{"compound": "β-Ga2O3", "space_group": "C2/m", "system": "C on O's site next to C on O's site, charge +1, spin 1/2, on the O site with 3 Ga at a mean 1.91 Å and the O site with 3 Ga at a mean 1.91 Å, about Ci symmetry, nucleus: O with 4 Ga at 1.90 to 2.11 Å, 3.18 Å from the atom with the most spin, mean of 2 alike", "method": "r2SCAN on HSE06 geometries", "remark": "in a test radical the isotropic part was over 25% off the all-electron value", "isotropic part of the ¹⁷O hyperfine tensor [MHz]": -11.7, "¹⁷O dipolar hyperfine coupling T (A∥ = a_iso + 2T) [MHz]": -2.42}
{"compound": "theta-alumina", "space_group": "C2/m, no. 12", "system": "complex formed by a substitutional silicon impurity at the aluminum site and a substitutional magnesium impurity at the aluminum site, charge +1, spin 1/2, on the Al site with 4 O at a mean 1.77 Å and the Al site with 6 O at a mean 1.93 Å, about C1 symmetry, nucleus: O with 3 Al at 1.77 to 1.90 Å, 3.09 Å from the atom with the most spin", "method": "PBEsol on HSE06 geometries", "remark": "HSE06, which gave the structure, may spread the hole too far", "isotropic part of the ¹⁷O hyperfine tensor [MHz]": -3.19, "¹⁷O dipolar hyperfine coupling T (A∥ = a_iso + 2T) [MHz]": -7.72, "¹⁷O quadrupolar coupling constant C_Q [MHz]": 1.94, "∫(ρ↑ − ρ↓) dV over the atom's Voronoi cell [electrons]": 0.048}
{"compound": "HfZrO4", "space_group": "Pc", "system": "Mn on Hf's site, polar orthorhombic phase, Hf and Zr in alternate (001) planes, charge 0, spin 3/2, about C1 symmetry, nucleus: O with 1 Mn at 1.90 Å, 1 Hf at 2.07 Å and 1 Zr at 2.21 Å, 1.9 Å from the atom with the most spin", "method": "HSE06", "isotropic part of the ¹⁷O hyperfine tensor [MHz]": 1.56, "¹⁷O dipolar hyperfine coupling T (A∥ = a_iso + 2T) [MHz]": 4.65, "¹⁷O quadrupolar coupling constant C_Q [MHz]": -5.13, "EFG asymmetry parameter η": 0.57, "∫(ρ↑ − ρ↓) dV over the atom's Voronoi cell [electrons]": -0.030, "spin-up minus spin-down s occupation in the atom's PAW sphere [electrons]": -0.001}
{"compound": "m-hafnium oxide", "system": "interstitial rhodium, charge +2, spin 1/2, about Ci symmetry, nucleus: O with 4 Hf at 2.18 to 2.28 Å, 2.61 Å from the atom with the most spin, mean of 2 alike", "method": "DD-PBE0 on HSE06 geometries", "isotropic part of the ¹⁷O hyperfine tensor [MHz]": -40.4, "¹⁷O dipolar hyperfine coupling T (A∥ = a_iso + 2T) [MHz]": -11.9, "∫(ρ↑ − ρ↓) dV over the atom's Voronoi cell [electrons]": 0.076}
{"compound": "monoclinic zirconia", "system": "complex formed by a substitutional yttrium impurity at the zirconium site and a substitutional carbon impurity at the oxygen site, charge +2, spin 1/2, on the O site with 3 Zr at a mean 2.09 Å, about C1 symmetry, nucleus: O with 1 C at 1.40 Å and 3 Zr at 2.24 to 2.57 Å, 1.4 Å from the atom with the most spin", "method": "r2SCAN on HSE06 geometries", "remark": "in a test radical the isotropic part was over 25% off the all-electron value", "isotropic part of the ¹⁷O hyperfine tensor [MHz]": -17.3, "¹⁷O dipolar hyperfine coupling T (A∥ = a_iso + 2T) [MHz]": -12.9}
{"compound": "quartz (silica)", "space_group": "P3221, no. 154", "system": "substitutional rhenium impurity at the silicon site, charge +1, spin 1, about C2 symmetry, nucleus: O with 2 Si at 1.60 to 1.62 Å, 3.52 Å from the atom with the most spin, mean of 2 alike", "method": "DD-PBE0 on HSE06 geometries", "isotropic part of the ¹⁷O hyperfine tensor [MHz]": -0.22, "¹⁷O dipolar hyperfine coupling T (A∥ = a_iso + 2T) [MHz]": -0.27, "¹⁷O quadrupolar coupling constant C_Q [MHz]": -5.34, "∫(ρ↑ − ρ↓) dV over the atom's Voronoi cell [electrons]": 0.001}
{"compound": "tetragonal germanium dioxide", "system": "complex formed by a substitutional nitrogen impurity at the oxygen site and a substitutional aluminum impurity at the germanium site, charge +1, spin 1/2, about C1 symmetry, nucleus: O with 2 Ge at 1.85 to 1.87 Å and 1 Al at 1.92 Å, 2.39 Å from the atom with the most spin", "method": "PBEsol on HSE06 geometries", "remark": "this charge is never the stable one", "isotropic part of the ¹⁷O hyperfine tensor [MHz]": -6.20, "¹⁷O dipolar hyperfine coupling T (A∥ = a_iso + 2T) [MHz]": -16.9, "¹⁷O quadrupolar coupling constant C_Q [MHz]": 5.57, "∫(ρ↑ − ρ↓) dV over the atom's Voronoi cell [electrons]": 0.101}
{"compound": "rutile tin dioxide", "system": "substitutional technetium impurity at the tin site, charge +2, spin 1/2, about D2h symmetry, nucleus: O with 1 Tc at 1.89 Å and 2 Sn at 2.21 Å, 1.89 Å from the atom with the most spin, mean of 2 alike", "method": "DD-PBE0 on HSE06 geometries", "isotropic part of the ¹⁷O hyperfine tensor [MHz]": 2.04, "¹⁷O dipolar hyperfine coupling T (A∥ = a_iso + 2T) [MHz]": 2.49, "¹⁷O quadrupolar coupling constant C_Q [MHz]": 2.78, "∫(ρ↑ − ρ↓) dV over the atom's Voronoi cell [electrons]": -0.021}